Crystal & Symmetry & Case & Theory & Remark & Result \\
\hline
the sublimation 2 NbOCl3(s) → Nb2Cl6O2(g) & - & chain structure, space group P-421m, 4 formula units per primitive cell & rev-vdW-DF2 & this method missed its lab check on differences between like compounds; this functional's sublimation energies depend on the pseudopotentials & vibrationless sublimation energy Δ$_{sub}$E at 0 K 187.0 kJ mol⁻¹; latent heat of sublimation at 298 K 183.2 kJ mol⁻¹ \\
rutile TiO2 with 1 Si for Ti in 8 formula units & - & (101) film clamped to the lattice of RuO2, space group P-1, the ideal rutile cell's axes, single domain at 0 K and fixed strain & GGA-PBEsol & the same calculation in r2SCAN+rVV10 missed its lab check; undoped rutile TiO2 comes out much too soft & large-signal ε$_{r}$ (E ⊥ film plane, ±1 MV/cm) 121; out-of-plane polarization change ΔP$_{⊥}$ under an applied field of 1 MV/cm 10.66 μC cm⁻²; ESD (1 MV/cm, field normal to film) 5.22 J/cm³ \\
P21/c HfO$_{2}$ with 6.25% of the cations replaced by In, charge-balanced by O vacancies at 1.56% site concentration & - & in-plane lattice fixed to the polar phase's (001) plane at +2% biaxial strain, most stable orientation of this phase, one Hf$_{30}$In$_{2}$O$_{63}$ special quasirandom structure & r2SCAN+rVV10 & - & crystal volume per cation-sublattice site 34.56 Å^3; (σ$_{xx}$ + σ$_{yy}$)/2 with z along the plane normal, tensile positive 0.0 GPa \\
amorphous HfO$_{2}$ surface with an OH density of 6.7 nm⁻² & - & reaction [C2H3O2]* + Hf(MeCp)2Me(OMe) → Me* + [C2H3O2]Hf(MeCp)2(OMe)* (Hf(MeCp)2Me(OMe) = methoxo(methyl)bis(methylcyclopentadienyl)hafnium) at a full inhibitor layer of acetic acid (bound by AcOH + OH* → C2H3O2* + H2O; 6.7 per nm²), less one molecule per cell,, slab cell with a surface area of 1.19 nm² & ωB97M-V//r2SCAN+rVV10 & not checked against measurements; one patch of a glass that a learned potential made & transition-state level, with the zero of energy at the separated reactants 0.77 eV; activation energy from the adsorbed state 1.65 eV; ΔE$_{rxn}$ (separated reactants → adsorbed products) 0.27 eV \\
N substituting for O together with added F near the amorphous SiO$_{2}$/amorphous InGaZnO$_{4}$ interface (structural model 2) & - & a-InGaZnO$_{4}$ side of interface 1, d = 1.5 Å & HISS & one site in one model; the glass itself may hold the carrier; includes a wider rearrangement of the stack; an unsure charge correction; its depth differs with its charge; the same calculation in HSE06 missed its lab check & Fermi level above the amorphous InGaZnO$_{4}$ VBM at which charge states +4 and +3 have equal formation energy 0.35 eV \\
Ru(0001) (clean surface) & - & reaction [C2H5O]* + MoO2Cl2 → Cl* + [C2H5O]MoO2Cl at a full inhibitor layer of ethanol (bound by EtOH → C2H5O* + ½ H2; 5.7 per nm²), supercell area 1.57 nm², p$_{gas}$ = 10 Pa & transition-state theory on optB88-vdW//r2SCAN+rVV10 & not checked against measurements; a higher saddle may lie on the way; a lower path may exist; from a constrained structure, not a true saddle; the adsorbed precursor is ionized, so this holds only at about one per cell; the top may be a constrained point on the way into the layer; with estimated vibrations & Arrhenius activation energy of the reaction from the adsorbed state at 400 °C 0.61 eV; log10 of the rate constant from the adsorbed state in s⁻¹ at 400 °C 7.6 \\
vacuum-separated Hf$_{0.5}$Zr$_{0.5}$O$_{2}$ (111) slab containing 5 cation planes and constructed from the non-centrosymmetric orthorhombic structure (space group Pca2_1) & - & polar axis along c, alternating Hf and Zr planes, 2 H$_{2}$O adsorbed on each surface and 1 H⁺ transferred from the positive to the negative surface per 45 Å² cell & r2SCAN+rVV10 & not checked against measurements & d$_{avg}$(OH–cation) for 2-fold coordination at the negative polar surface 2.14 Å; average QTAIM charge of OH with 2 cation neighbors at the surface with negative polarization charge -0.69 e; d$_{avg}$(OH–cation) for 3-fold coordination at the negative polar surface 2.27 Å; average QTAIM charge of OH with 3 cation neighbors at the surface with negative polarization charge -0.69 e \\
an isolated pair of neutral Cu and Sb atoms & - & lowest electronic state found, spin-unrestricted & scalar-relativistic ωB97M-V & unlike r2SCAN's & N$_{α}$ − N$_{β}$ at R = 0.4 Å 0.00 \\
bixbyite In$_{2}$O$_{3}$ & Ia$\bar{3}$ & Mo substituting for In (Mo$_\text{In}$), In position of site symmetry C2, defect charge +3 & r²SCAN & - & d(Mo–O) for the 4 closest O atoms 1.85 Å; harmonic molybdenum–oxygen stretch constant for the 4 closest oxygen atoms 15.2 eV/Å²; molybdenum–oxygen separation for the 5th to 6th closest neighbouring oxygen atoms 2.17 Å; bond-stretching force constant k between Mo and its 5th through 6th closest O atoms 0.5 eV/Å² \\
Σ13 (320)[001] symmetric tilt grain boundary in fluorite CoSi2 & - & - & r²SCAN & may include another fault beside the boundary; a lower structure may exist; may depend on the cell's size & site-to-nucleus distance of the largest interstitial site 2.47 Å \\
a single Ti adatom on bare θ-TaN(0001), ending in Ta & - & unreacted with the surface & RPBE & the same calculation in r2SCAN+rVV10 missed its lab check & atomic binding energy to the surface, referenced to the atom in vacuum (positive if bound) 4.86 eV \\
adlayer of SiH on the Si-terminated (110) surface of Mo$_{5}$Si$_{3}$ & - & lateral cell area: 1.01 nm² & rev-vdW-DF2 & not checked against measurements; at best metastable in rev-vdW-DF2 & average formation energy per adsorbed species at 17.9 per square nanometre, relative to SiH$_{4}$ and H$_{2}$ in the gas phase 0.23 eV \\
diamond cubic Si & Fd$\bar{3}$m & substitutional Bi dopant neighboring a Si self-interstitial (Bi$_\text{Si}$–Si$_\text{i}$), q = -1, point group Cs & RPBE at r2SCAN's lattice & further local modes may be missing & smallest bond distance r(Si–Si) at the defect (single-k-point sampling, 64-site cell) 2.266 Å \\
ScPdZn & Cmcm & r2SCAN structure, axes a < c < b & GGA-PBEsol & - & ballistic conductance per unit area across the (111) plane 0.623 ×10¹⁵ S/m² \\
N in place of one Si atom in the top plane of the Co/Si-terminated CoSi(100) surface & - & N relaxes off the site & BEEF-vdW on rescaled rev-vdW-DF2 geometries & the same calculation in rev-vdW-DF2 missed its lab check on pure metals & energy change on moving the impurity to this site from an equivalent site 4.4 Å below the surface -1.77 eV \\
β-Si3N4(0001) with 6.0 NH2 and 6.0 NH per nm² & - & gain peak (mostly the scissor of NH2 bonded to Si) in the infrared difference spectrum (after less before, reacting groups only, field normal to the surface, 20 cm-1 line width) of the step N-H* + Hf(MeCp)2Me(OMe) → N-Hf(MeCp)2(OMe)* + CH4, 1.5 nm² cell & r2SCAN+rVV10 & not checked against measurements; the product may have lower forms & infrared intensity per cell of a single line as high as the gain peak 26 km/mol \\
bilayer of α-In2Se3 (fourfold side down) on α-In2Se3 (fourfold side up) in AcBbA BaAcB stacking & - & stacking written from the bottom layer up, anion sites capitalized & DFT-LDA & not checked against measurements & interlayer distance between facing atomic planes 2.956 Å; ω$_{shear}$ (rigid layers) 11.6 cm-1; layer-breathing phonon frequency with the layers treated as rigid 23.2 cm-1 \\
rutile TiO$_{2}$ with 1 Ti replaced by Sn in a supercell of 8 formula units & - & (110) film at +2% biaxial strain, space group Cm, the ideal rutile cell's axes a ≤ b, single domain at 0 K and fixed strain & GGA-PBEsol & the same calculation in r2SCAN+rVV10 missed its lab check; the cell is polar, so this may be a frozen ferroelectric's response; undoped rutile TiO2 comes out much too soft & Tr(ε$_{static}$)/3 129; static dielectric constant perpendicular to the film 99.0; ε$_{a}$(0) 97.2; static ε$_{r}$ along b 97.2; c-axis static dielectric constant 193 \\
MoOI$_{3}$* dissociation to MoOI$_{2}$* + I* at the (321) surface of molybdenum & - & - & rev-vdW-DF2 & this method missed its lab check; a pose with a barely broken bond is lower; the barrier may be too low, as DFT didn't follow the whole path & barrier height from the adsorbed reactant to the transition state 0.03 eV \\
O vacancy with 2 added F atoms near the amorphous HfO$_{2}$/amorphous InGaZn$_{4}$O$_{7}$ interface & - & a-HfO$_{2}$ side of interface 1, d = 1.8 Å & HISS & one site in one model; the defect moves or rebonds away from this site; a lower structure may be missing; not checked against measurements & total binding energy with respect to 2 isolated F atoms (positive = stable), Fermi level at the a-InGaZn$_{4}$O$_{7}$ valence band edge 2.24 eV; total energy gain from adding 2 free F atoms, with the Fermi level in the middle of the gap of amorphous InGaZn$_{4}$O$_{7}$ 5.63 eV; total energy gain from adding 2 free F atoms, with the Fermi level at the bottom of the conduction band of amorphous InGaZn$_{4}$O$_{7}$ 9.03 eV \\
BeAu$_{2}$ & I4/mmm & - & r2SCAN + Boltzmann transport & this method missed its lab check & a-axis electron mean free path at 295 K, ρλ/ρ$_{ph}$ 10.6 nm; phonon-limited electron mean free path at 295 K along the c axis, calculated as ρλ divided by the phonon-limited resistivity 10.6 nm; a-axis electron mean free path at 295 K (current-weighted average) 11.3 nm; current-weighted electron MFP along c at 295 K 10.8 nm \\
α-cristobalite SiO2(101) with 4.9 NH2 per nm² & - & reaction N-H* + Sn(NMe2)4 → N-Sn(NMe2)3* + HNMe2 (first ligand exchange), 1.63 nm² cell & RPBE//r2SCAN+rVV10 & r2SCAN+rVV10 missed its lab check on barriers; the surface is metastable, as it has a lower form & activation barrier relative to the adsorbed state 1.19 eV; ΔE‡ measured from the infinitely separated reactants 1.59 eV; reverse activation barrier measured from the adsorbed final state 0.27 eV; E$_{a}$,overall incl. desorption (largest energy increase from any state to a later one) 1.59 eV \\
NiAl(110) slab, initially bare, with Br surface coverage of 4.3 atoms per square nanometre & - & reaction HBr(g) → Br(surface) + 1/2 H2(g), A = 0.92 nm² per surface cell & RPBE//r2SCAN+rVV10 & r2SCAN+rVV10 missed its lab check & mean energy change of the reaction on going from zero to this coverage -0.76 eV \\
CsCl-type AuMg & - & single-crystalline, specularity parameter p = 0, average over crystal orientations & RPBE + a Boltzmann size-effect model & not checked against measurements; its bulk resistivity comes from a calculation that missed its lab check & ρ(295 K) of a square wire, w = h = 5 nm 24.2 μΩ·cm; ρ(295 K) of a square wire, w = h = 10 nm 15.1 μΩ·cm; ρ(295 K) of a square wire, w = h = 20 nm 10.4 μΩ·cm; ρ(295 K) of a square wire, w = h = 50 nm 7.70 μΩ·cm \\
amorphous-phase Sc$_{2}$O$_{3}$ & - & reaction Sc-O + H2O → Sc-OH + H-O of one molecule with one Sc-O bond, attack at the Sc of one ScO6 unit, on a typical 2.14 Å bond whose leaving O is shared by 4 Sc at 97°, 98° and 118° to it & r2SCAN on r2SCAN+rVV10 geometries & the same calculation in r2SCAN+rVV10 missed its lab check on reaction energies; a learned potential made the glass; other bonds change too; the search is unsure in glasses with a metal; the attacked bond doesn't fully break & energy of reaction from the separated gas molecule and glass, negative when energetically favored 1.74 eV \\
one oxygen atom on suspended defect-free monolayer 1H-MoS$_{2}$ & - & - & transition-state theory on rev-vdW-DF2 on r2SCAN+rVV10 geometries & not checked against measurements; bonds of the sheet break open; rough, by a factor of ten or more; no tunnelling & log10 k (k in s⁻¹) for crossing the sheet's penetration barrier at 25 °C, starting from the landing site -40.2; log10 k (k in s⁻¹) for crossing the sheet's penetration barrier at 400 °C, starting from the landing site -10.8 \\
an O vacancy with added F near the interface of amorphous HfO2 on amorphous InGa3Zn2O8 & - & 0.7 Å into the amorphous InGa3Zn2O8 from interface 1 & HISS & one site in one model; shallow levels aren't counted & stable defect charge from VBM to CBM of amorphous InGa$_{3}$Zn$_{2}$O$_{8}$ 1 e \\
aluminum-doped HfO$_{2}$/SiO$_{2}$ on (001) silicon & - & O atom (bonded to 2 Si at 1.63 to 1.64 Å with an angle of 146°; at the Si/SiO2 interface at the channel's upper face) in a stack & r2SCAN ΔSCF on HSE06 geometries & atoms' shifts narrowly missed their lab check; one small model of the interface & O 1s BE shift (vs. mean line inside the a-SiO$_{2}$ on top of the channel) -1.09 eV \\
TaC & Fm$\bar{3}$m & randomly distributed substitutional Mo on Ta sites, 2.9 defects per 100 lattice sites, i.e. 6% of the Ta sublattice, static lattice, directionally averaged & PBEsol + Kubo-Greenwood & not checked against measurements & residual (zero-temperature) resistivity 13.6 μΩ·cm; ratio of residual resistivity ρ$_{0}$ to defect content 4.7 μΩ cm per % of sites \\
Si dangling bond (backed by two Si and one O) with added O near the interface of HfO2 on Si(001) & - & distance from interface 1 0.5 Å, within Si, upper (001) face adjoining HfO$_{2}$ & HISS & one site in one model; the site was built around H, so may be tight; a lower structure may be missing; the passivant also bonds to other atoms; not checked against measurements & passivation reaction energy ΔE$_{r}$ (products minus reactants, O$_{2}$ molecules as the atom reservoir, E$_{F}$ at mid-gap of Si) -3.69 eV; passivation reaction energy (negative if exothermic) from H2O, releasing H2 (Fermi level at mid-gap of Si) -0.93 eV \\
gaseous SiHEt2 & - & name: diethylhydridosilicon & binary-encounter-Bethe (BEB) theory on Hartree-Fock orbitals with an ωB97M-V threshold & not checked against measurements & total ionisation cross section σ$_{ion}$ for 50 eV electrons 14.4 Å²; total ionisation cross section σ$_{ion}$ for 70 eV electrons 15.0 Å²; total ionisation cross section σ$_{ion}$ for 100 eV electrons 14.3 Å²; total ionisation cross section σ$_{ion}$ for 200 eV electrons 11.1 Å²; total ionisation cross section σ$_{ion}$ for 500 eV electrons 6.35 Å²; total ionisation cross section σ$_{ion}$ for 1000 eV electrons 3.81 Å² \\
zinc blende GeSi & - & W substituting for Si (W$_\text{Si}$), μ$_{i}$ = μ$_{i}$(pure element) for every species & HSE & a hybrid suits this metal reservoir poorly; not checked against measurements & defect formation energy at mid-gap 3.87 eV; favoured charge state with the Fermi energy at the middle of the band gap 0.00 e; formation energy E$_{f}$ of the defect with charge 0 for a Fermi level at the top of the valence band 3.87 eV; formation energy E$_{f}$ of the defect with charge -1 for a Fermi level at the top of the valence band 4.93 eV \\